Compound, Symmetry, Method, Remark, Formation energy per atom [eV/atom]
Al3Mo8B, No. 89, PBEsol, -, -0.01
AgBa2SbO6, No. 87, PBEsol, -, -1.78
Ca2CdSO6, R-3, r2SCAN+D3(BJ), doubtful: it includes the strain energy of another functional's geometry, -2.04
RhNaTe2, No. 164, LAK, doubtful: it includes the strain energy of another functional's geometry, -0.66